Computed values

| formula | space group | theory | average Cr Bader charge [e] | average Ni Bader charge [e] | average Pt Bader charge [e] |
|---|---|---|---|---|---|
| Cr-Ni-Pt compound CrNi2Pt | P4/mmm, No. 123 | DFT (r2SCAN) | 0.99 | -0.01 | -0.96 |